Computed values

When a defect pair of Li on the Al site and Ti on the Al site in 2H-aluminum nitride (charge 0, spin 1/2, about Cs symmetry, nucleus: Al with 4 N at 1.87 to 1.91 Å, 1.89 Å from the atom with the most spin, mean of 2 alike) is calculated with HSE06 (remark: the isotropic part lacks core polarization), the isotropic component of the aluminum-27 hyperfine interaction is -27.0 MHz and the ²⁷Al dipolar hyperfine coupling b (A_∥ = a_iso + 2b) is 1.00 MHz.
When a defect pair of C on the O site and Zr on the Al site in α-alumina (charge 0, spin 1/2, about C1 symmetry, nucleus: Al with 5 O at 1.87 to 2.05 Å and 1 C at 1.92 Å, 1.92 Å from the atom with the most spin) is calculated with r2SCAN on HSE06 geometries (remark: the isotropic part lacks core polarization), the isotropic component of the aluminum-27 hyperfine interaction is -37.3 MHz and the ²⁷Al dipolar hyperfine coupling b (A_∥ = a_iso + 2b) is 0.57 MHz.